Simulation summary

## Sr$_{4}$PbSe$_{5}$ [No. 87]
GGA-PBEsol results
directional harmonic mean hole mass ⟨1/m$_{h}$*⟩⁻¹: 0.361 m_e

## BeCd$_{2}$ZnTe$_{4}$ [No. 160]
r²SCAN+D4 results
directional harmonic mean hole mass ⟨1/m$_{h}$*⟩⁻¹: 0.277 m_e